{"compound": "Hf₃BTe₃", "space_group": "P2₁/m, no. 11", "method": "r2SCAN meta-GGA", "magnetic moment [μB per atom]": 0.00}